Simulation summary

Si1 Ta2 (Pnma) | r²SCAN+rVV10 | formation energy: -0.59 eV per atom; vs expt.: Si1 Ta2 (tetragonal, I4/mcm): formation enthalpy = -126.4 kJ/mol
LiCu2Au8 (C2/m) | r²SCAN+rVV10 | volume: 15.9 Å³ per atom
AgZn2GaS4 (I-42m) | an optimally tuned hybrid (PBE-based, with a spin-orbit correction) | calculated excess of the least direct gap over the band gap, by the optimally tuned hybrid: 0.00 eV
trirutile Cr2WO6 | r²SCAN | lowest optical vibration at Γ: 93 cm⁻¹
In1 La1 Pt1 (P-62m), (20-21) surface plane | r²SCAN | surface energy: 1.03 J/m²
Hg1 Te2 Zn1 (I-42d) | r²SCAN+rVV10 | formation energy: -0.34 eV per atom
Ge1 S4 Sc5 (I4/m) | anisotropic Eliashberg theory in r²SCAN | superconducting temperature by anisotropic Eliashberg theory in r2SCAN, with any correction for spin-orbit coupling: 0.5 K
Nb1 Nd1 O4 (C2/c) | r²SCAN | bulk modulus: 125 GPa
Mg2 S3 Zn1 (Cc) | ensemble Monte Carlo (on r²SCAN's valleys corrected by HSE06) | mean velocity of electrons over their first 50 nm at 100 kV/cm: 1.44 10⁷ cm/s | drift velocity of electrons at 100 kV/cm: 1.58 10⁷ cm/s
DyAlO3 (Pnma) | PBE0 | volume: 10.1 Å³ per atom
O13 Ti8 (R-3) | r²SCAN | magnetic moment: 0.00 μB per atom
arsenopyrite-type RuSbTe | strained cells' levels (r²SCAN, without spin-orbit coupling) | electrons' deformation potential: 2.9 eV